According to PET-OMat-S (machine-learned potential), tetragonal SrCdZn in P4/nmm, No. 129 (remark: doubtful: it relaxed to a cell whose proportions differ from the given one's by over 8%) has a frequency of the lowest Γ-point optical mode (negative values denote imaginary frequencies) of 63.54 1/cm.
At the GGA-PBEsol level, orthorhombic Cs2TlCl3 in Immm, No. 71 (under biaxial strain of -1.5% in the (001) plane) shows a frequency of the lowest Γ-point optical mode (negative values denote imaginary frequencies) of -39.97 1/cm.
According to HSE06 hybrid DFT, tetragonal Cu2AuIn in P4/mmm, No. 123 has a frequency of the lowest Γ-point optical mode (negative values denote imaginary frequencies) of 59.18 1/cm.
At the GGA-PBEsol level, rhombohedral RbCrF6 in R-3, No. 148 (under biaxial strain of -2.4% in the (0001) plane) shows a frequency of the lowest Γ-point optical mode (negative values denote imaginary frequencies) of 58.64 1/cm.
At the HISS level, hexagonal TiRu3 in P63/mmc, No. 194 shows a frequency of the lowest Γ-point optical mode (negative values denote imaginary frequencies) of 46.98 1/cm.
At the GGA-PBEsol level, thortveitite-type scandium pyrogermanate shows a frequency of the lowest Γ-point optical mode (negative values denote imaginary frequencies) of -57.83 1/cm, an average electronic part of the relative permittivity of 3.888 and an isotropically averaged refractive index n(λ → ∞) of 1.972. When it is measured, the refractive index is 1.847.
According to PET-OMat-S (machine-learned potential), rutile-type ruthenium(IV) oxide ((001) plane strained biaxially by -2.25%, remaining dimensions unchanged) has a frequency of the lowest Γ-point optical mode (negative values denote imaginary frequencies) of 200.4 1/cm.
According to SevenNet-0 (machine-learned potential), tetragonal CaZn2AlSi in I-4m2, No. 119 has a frequency of the lowest Γ-point optical mode (negative values denote imaginary frequencies) of 79.22 1/cm.
According to r2SCAN meta-GGA, zinc-blende gallium antimonide (under +3.6% shear between [001] and [110]) has a frequency of the lowest Γ-point optical mode (negative values denote imaginary frequencies) of 218.3 1/cm.
At the r2SCAN meta-GGA level, tetragonal V2Pt3Zn in P4/mmm, No. 123 (uniaxially strained by +1.5% along [001], zero transverse strain) shows a frequency of the lowest Γ-point optical mode (negative values denote imaginary frequencies) of 61.33 1/cm.
At the DFT-LDA level, monoclinic ScBrI2 in C2/m, No. 12 shows a frequency of the lowest Γ-point optical mode (negative values denote imaginary frequencies) of 41.92 1/cm.
At the r2SCAN meta-GGA level, Zr5Ru3 in P4/mmm (-1.5% uniaxial strain along [110]) shows a frequency of the lowest Γ-point optical mode (negative values denote imaginary frequencies) of 60.10 1/cm.
According to HSE06 hybrid DFT, cubic CuZnGe in F-43m, No. 216 (fixed AuZnGe cell) has a frequency of the lowest Γ-point optical mode (negative values denote imaginary frequencies) of 84.46 1/cm.
At the rVV10 level, trigonal Hf3PtS3Se5 in P3m1, No. 156 (under biaxial strain of +2% in the (0001) plane) shows a frequency of the lowest Γ-point optical mode (negative values denote imaginary frequencies) of 16.42 1/cm.
According to MACE-MPA-0+D3(BJ) (machine-learned potential), As2Se3 in C2/m (-1% uniaxial strain along [010]) has a frequency of the lowest Γ-point optical mode (negative values denote imaginary frequencies) of 45.34 1/cm.
At the GGA-PBEsol level, monoclinic potassium fluoroselenite in P21/m, No. 11 (uniaxially strained by +1.6% along [100], zero transverse strain) shows a frequency of the lowest Γ-point optical mode (negative values denote imaginary frequencies) of 46.02 1/cm.